First-principles data

| crystal | symmetry | functional | net magnetic moment μ [μB/atom] |
|---|---|---|---|
| Sr3Zr2RuO9 | P-3m1 | r²SCAN | 0.13 |
| Cu2SiO4 | I41/amd | PBE+D3 | 0.28 |